Crystal; Space group; System; Theory; Formation energy [eV per atom]
Li2AlZn; Pmma; 2 + 2 superlattice; PBE+D4; -0.20